Simulation summary

- bixbyite In2O3 (space group No. 206), O_i, net spin 0 μB at charge +2 and 1 μB at charge +1, in a metastable form at charge +2: DFT (r2SCAN) (remark: one vibration describes it poorly; one charge would lose its carrier to a band; the host also self-traps holes; such barriers missed their lab check, and real ones can be far lower) classical capture barrier from the configuration-coordinate curves (hole capture at charge +1) 0.83 eV
- CaCo2Si2 (space group No. 139): r2SCAN+SOC (remark: not checked against measurements) Fermi surface area summed over both spins 18.8 Å⁻², mean Fermi velocity 5.63 ×10⁵ m/s, density of states at the Fermi level 0.317 states/(eV atom)